Calculated properties

We ran PBE0-D3(BJ)//ωB97X-D3(BJ) on gaseous Ni(EtCp)F (name: (ethylcyclopentadienyl)fluoronickel) (remark: not checked against measurements) and found that its first vertical ionization energy is 8.42 eV and its IE_ad is 8.14 eV.
When a Zn atom (bonded to 4 O; to 5 O without the defect; 2.41 Å from the defect) at interstitial H (charge -1; as a hydroxyl; nearest metals Zn at 2.4 Å, Ga at 2.7 Å, In at 2.8 Å, In at 2.9 Å and Zn at 3.3 Å) in amorphous InGaZnO4 is calculated with HSE06 on r2SCAN geometries (remark: such values missed their lab check; a learned potential made the glass; metals trap two of the electrons, and in HSE06 such forms are almost never as stable as charge +1; includes a lasting rearrangement of the glass), the C_Q(⁶⁷Zn) is 27.4 MHz.